Task: estimate the r²SCAN on HSE06 geometries result for a Cr dopant on a Ga site (CrGa) in GaN (-1 charge state, spin-2, near-C_3v symmetry).
Answer: total spin-up minus spin-down population of the Cr atoms 3.54 electrons, total spin-up minus spin-down population of the Ga atoms 0.19 electrons and total spin-up minus spin-down population of the N atoms 0.27 electrons